{"formula": "bixbyite In2O3", "sg": "Ia-3", "case": "N on O's site next to Zn on In's site, charge +4, C1 symmetry, further mode above the host's phonon bands: the 3rd highest of 3 calculated, largest on an O with 4 In as neighbours", "xc": "r²SCAN", "remark": "the defect has a further local mode, which wasn't calculated", "harmonic wavenumber [cm-1]": 645}
{"formula": "OH-terminated α-cristobalite SiO2(101) with 4.9 single Si-OH groups per nm²", "case": "band of the O-H stretch of weakly hydrogen-bonded OH bonded to Si (the higher in wavenumber of 2 such; 2 modes per cell) at the reacting site before the step Hf-O-H* + HfCl4 → Hf-O-HfCl3* + HCl (earlier: HfCl4 binds at O-H and loses Cl as HCl, then H2O replaces the grafted group's Cl with OH, releasing HCl (three times)), supercell cross-section 1.6 nm²", "xc": "r2SCAN+rVV10", "remark": "such values missed their lab check in r2SCAN+rVV10", "harmonic wavenumber (intensity-weighted mean) [cm-1]": 3762, "harmonic wavenumber with D in place of H [cm-1]": 2740}
{"formula": "α-Al2O3(0001) (hydroxylated, bridging OH: 15.3 nm⁻²)", "case": "band of the O-H stretch of hydrogen-bonded OH bonded to two Al (the lower in wavenumber of 2 such; one mode per cell) at the reacting site before the step O-H* + O-Hf(OH)3* → (O)2Hf(OH)2* + H2O (earlier: HfCl4 binds at O-H and loses Cl as HCl, then H2O replaces the grafted group's Cl with OH, releasing HCl (three times)), supercell cross-section 1.4 nm²", "xc": "PBEsol", "remark": "such values missed their lab check in r2SCAN+rVV10", "harmonic wavenumber [cm-1]": 3312}
{"formula": "GaN(10-10), with one NH2 on each top Ga and one H on each top N", "case": "band of the antisymmetric N-H stretch of weakly hydrogen-bonded NH2 bonded to Ga and Hf (one mode per cell) at the reacting site after the step N-H* + HfCl4 → N-HfCl3* + HCl, 1.0 nm² cell", "xc": "PBEsol", "remark": "the product may have lower forms", "harmonic wavenumber [cm-1]": 3395}